[PBEsol] Cs3SF (Pm-3m): m_e* = 0.27 m0